At the PBEsol level, a Ti dopant on a Bi site (Ti_Bi) in triclinic Zn2BiVO6 (P-1) (1/4 substitution) shows a calculated energy gap between occupied and unoccupied states of 0.109 eV.

At the PBEsol level, O substituting for N (site 5 of 6) in BaWN3 (P1) (1 in 18) shows a total spin magnetic moment of the cell of 1 μB and a highest spin magnetic moment among all atomic sites of 0.201 μB.

At the HISS+SOC level, a cubic Cs3IrH6(110) slab (Fm-3m) (film thickness 12.7 Å) shows an ionization potential of 3.83 eV.

At the r2SCAN level, bcc W shows a unit cell dimension a of 3.169 angstrom. Experiment gives W (Im-3m) a = 3.16 Å (powder, Debye-Scherrer X-ray diffraction).

According to r²SCAN+D3(BJ), an atomically thin sheet of rhombohedral SnS2 (R-3m) (thickness of 2 layers) has a cleavage energy of 0.30 J/m2.

According to PBEsol+SOC, Cl substituting for Te in PtTe2 (P-3m1) (1 in 18) has a D(E) averaged from about 0.4 eV below to about 0.4 eV above E_F of 0.436 states/eV per atom.

According to PBEsol, rhombohedral Y3HfNi8 (R3m) has a D(E) averaged from about 0.4 eV below to about 0.4 eV above E_F of 0.676 states/eV per atom.

At the SevenNet-l3i5 (machine-learned potential) level, tetragonal SrPb2SnO (P4/mmm) shows a Voigt–Reuss–Hill shear modulus of 13.79 GPa, a Hill Young's modulus E_H of 37.71 GPa, a Γ-point frequency of the computational cell's topmost phonon branch of 320.0 cm⁻¹, a Poisson's ratio (Voigt–Reuss–Hill average) of 0.367, a longitudinal acoustic velocity (polycrystalline average) of 2.888 km s⁻¹ and a S-wave velocity of the polycrystalline material of 1.324 km s⁻¹.

According to r²SCAN+D3(BJ)-ATM+SOC, ScTlGeBr6 (P312) (remark: doubtful: it includes the strain energy of another functional's geometry) has a formation enthalpy of -1.43 eV atom⁻¹.

According to r²SCAN+rVV10, monoclinic Mn2Au4Pd3 (C2/m) (remark: not the ground state) has a calculated E_gap of 0.00 eV.

According to r2SCAN, a neutral Pd antisite on the Mg site (PdMg) in trigonal Mg3Y3PdCuAl (P3) (supercell size: 27 atoms, reference: pure elements) has a defect formation energy of -0.76 eV.

According to HSE06, a monoclinic NaSO2Br(010) slab (P21/m) (film thickness 11.0 Å) (remark: doubtful: it includes the strain energy of another functional's geometry) has an E_surf of 0.07 J/m2.